Simulation summary

compound  symmetry  functional  result
monoclinic Co2Pd3Pt  C2/m  r2SCAN  volume 14 Å³ per atom
orthorhombic Ga4Mg3Pd4  Immm  r2SCAN  stiffness matrix element C44 28.2 GPa; stiffness matrix element C55 36.4 GPa; stiffness matrix element C66 43.5 GPa
monoclinic Ag5ScSe4  C2/m  r2SCAN  calculated Eg 0.0 eV
CaBi2Ta2O9  C2/m  r2SCAN  electron effective mass me* along the a direction 0.32 m₀; electron effective mass along b 0.32 m₀